compound, symmetry, case, functional, remark, result
CoZr2Si2(010), "C2/m, No. 12", 7.7 Å thick, HSE12s, -, N(E) within ~0.2 eV of EF 0.554 states/eV per atom
U2RbKO6, "Fm-3m, No. 225", -, r²SCAN, -, electron effective mass m* 1.24 m0
Ga2InAl5Te2Se6, "Pm, No. 6", -, r2SCAN+D3(BJ), doubtful: it includes the strain energy of another functional's geometry, ΔHf -0.64 eV per atom
CsNa2Li3Bi2, P3m1, -, PET-MAD-S 1.6+D3(BJ) (machine-learned potential), -, ΔHf -0.52 eV per atom
Zn3Cd2S4Se, "Imm2, No. 44", -, Stillinger-Weber (force field), without LO-TO splitting, ω_max(Γ) 450 1/cm
GeSeTe, P3m1, -, rev-vdW-DF2, -, volume per atom 25.0 A^3/atom
orthorhombic TaLaO4, -, "palladium-on-tantalum substitution, Pd doping level: 12.5%", GGA-PBEsol, "doubtful: the cells may be in different spin or electronic states, so their differences needn't come from the stated change", maximum spin magnetic moment on a single atom 0.320 μ_B
Al6CoRh3Ru2, "I4/mmm, No. 139", "neutral cobalt antisite on the rhodium site (site 1 of 2), 24-site supercell, all Δμ = 0 relative to the elemental phases", MACE-MPA-0 (machine-learned potential), -, energy of formation 1.14 eV
NiIr(10-10), "R-3m, No. 166", 5.3 Å thick, MACE-MPA-0 (machine-learned potential), -, surface energy γ 2.33 J/m2
BiAgSr, "P63mc, No. 186", -, GGA-PBEsol, -, ΔHf -0.63 eV per atom
Ga2In3As4Sb(010), "Cm, No. 8", 8.5 Å thick, HSE, -, electron affinity (EA) 3.69 eV
HgZn2SSe2, P3m1, "Li substituting for Hg, 1 in 4", HSE, doubtful, calculated largest gap near EF 1.455 eV; net magnetic moment of the simulation cell (spin only) 0.000 μ_B; maximum spin magnetic moment on a single atom 0.000 μ_B